Computed values

InTaO3 (C2/m, monoclinic) by HSE06 hybrid DFT → volume per atom 17.5 Å³/atom
AgIn2AsS2 (Cc) by HSE06 hybrid DFT → calculated direct gap Eg^dir 0.93 eV